First-principles data

| compound | symmetry | system | functional | remark | result |
|---|---|---|---|---|---|
| tetragonal MgHf3N4 | I4/mmm | +2.25% uniaxial strain along [001], other dimensions held | DFT (PBEsol) | - | calculated band gap 0.00 eV |
| tetragonal In4MnPd5 | P4/mmm | on the lattice of Mg4MnPd5 | DFT (r2SCAN) | - | calculated band gap 0.00 eV |
| monoclinic NbCdI4 | C2/m | on the lattice of VCdI4 | rev-vdW-DF2 | doubtful: a missing or small moment may come from starting with too little spin, or none | density of states within about 0.2 eV of the Fermi level 1.001 states/eV per atom |
| cubic LiVOsSn | F-43m | - | DFT (r2SCAN) | - | mean electron mass 0.71 m_e |
| hexagonal NbC2 | P6/mmm | - | DFT (r2SCAN) | - | density 7.131 g/cm³; mean distance to the nearest neighbour 2.030 Å; lattice constant a 3.193 Å; lattice constant c 3.084 Å; mean distance from the C site to its 3 nearest neighbours 1.843 Å |
| trigonal Na2Nb2Se3Te | P3m1 | - | mBEEF | - | calculated band gap 0.71 eV |
| monoclinic ordered Ta0.25Nb0.75C | P21/m | at 3 GPa | DFT (PBEsol) | - | volume 10.9 Å³/atom |
| C32H34N2O2S2 | P-1 | - | HSE06+D3(BJ) | doubtful: the cell isn't fully relaxed | calculated band gap 1.33 eV |
| TeAsBr | P3m1 | - | HSE06+D3 | - | volume 28.4 Å³/atom |
| GaAlAs2 | C2/m | - | B3LYP | - | calculated smallest direct gap 1.619 eV |
| monoclinic Sn4Si9C | Cm | -1.6% uniaxial strain along [001] | DFT (PBEsol) | - | energy relative to the unstrained cell 2.466 meV/atom; uniaxial stress, positive in tension -2.292 GPa |
| Fe2CoNi5 | Pmmm | -1.2% uniaxial strain along [001] | DFT (PBEsol) | - | density of states within about 0.2 eV of the Fermi level 0.663 states/eV per atom; spin polarisation near the Fermi level -54.04 %; largest spin moment on one atom 2.748 μB; energy relative to the unstrained cell 0.833 meV/atom; uniaxial stress, positive in tension -2.089 GPa |
| NiPtSe2 | Pnnm | - | vdW-DF2 | doubtful: it includes the strain energy of another functional's geometry | energy of formation 0.18 eV/atom |
| orthorhombic Si3CGe2 | Imm2 | at 6 GPa | DFT (PBEsol) | - | density of states within about 0.2 eV of the Fermi level 0.101 states/eV per atom |
| monoclinic C5FeO5 | C2/c | +2.4% biaxial strain in the (100) plane, other dimensions held | HSE06+D3 | - | calculated band gap 4.93 eV |
| orthorhombic ordered Cs0.5K1.5S | Ibam | - | DFT (r2SCAN) | doubtful | hole mass (harmonic mean over directions) 4.220 m_e |